DFT results

r2SCAN meta-GGA run on m-hafnium oxide, (001) slab, 10.3 Å film finished: electron affinity = 3.15 eV; vs experiment: HfO2 (phase not stated): electron affinity = 2.5 eV
PBE+D3(BJ) run on ZrTiS2Se2 (space group P-3m1, no. 164), neutral selenium vacancy, 24-atom cell finished: mean outward shift of the defect site's first shell of neighbours = 0.191 Å, largest shift of a host atom = 0.199 Å
r2SCAN+rVV10 run on indium monotelluride (space group P63/mmc, no. 194) finished: mean electron effective mass = 0.27 m_e; vs experiment: InTe (tetragonal, I4/mcm): electron mass = 0.09 m_e
PBE+D3(BJ) run on Ga4TeSe3 (space group P3m1), neutral Ga vacancy (site 1 of 4), 32-atom cell, from the pure elements finished: formation energy = 2.57 eV
r2SCAN meta-GGA run on V2TaNbO8 (space group C222) finished: net magnetic moment = 0.33 μB/atom
DFT-LDA run on Li2AuGa (space group F-43m, no. 216) (remark: doubtful: it includes the strain energy of another functional's geometry) finished: formation energy = -0.56 eV/atom
DFT (PBEsol) run on TiNbCu2 (space group P2/m), (100) surface, 9.6 Å film finished: surface energy = 2.37 J/m2
DFT (PBE) run on SnGeTe4, sheet finished: density of states within about 0.4 eV of the Fermi level = 0.637 states/eV per atom
DFT (PBE) run on InGa5S6, sheet (remark: doubtful) finished: electron affinity = 4.08 eV
DFT (PBEsol) run on polar lithium osmate, (11-20) slab, 10.1 Å film finished: work function = 5.33 eV
DFT (PBE) run on InAl4Sb5 (space group Cm, no. 8), titanium-for-aluminum substitution (site 3 of 4), 1 in 12 finished: net spin moment of the cell = 1 μB, largest spin moment on one atom = 1.170 μB
DFT-LDA run on TaMo3Se8 (space group Cm, no. 8) finished: density of states within about 0.4 eV of the Fermi level = 0.349 states/eV per atom
PBE0@PBE run on SnGeSSe (space group R3m, no. 160), (11-20) slab, 6.0 Å film finished: electron affinity = 3.69 eV
WC run on ZrTa2Mo3C6 (space group P2/m, no. 10) finished: density of states within about 0.4 eV of the Fermi level = 0.412 states/eV per atom
DFT (PBEsol) run on L11 NiCu, neutral nickel vacancy, 32-atom cell (remark: doubtful) finished: density of states within about 0.4 eV of the Fermi level = 0.924 states/eV per atom, spin polarisation near the Fermi level = -17.99 %, net spin moment of the cell = 2.602 μB
DFT (PBE) run on Au3AgIn (space group P3m1, no. 156) finished: lattice constant a = 4.601 Å, lattice constant c = 5.736 Å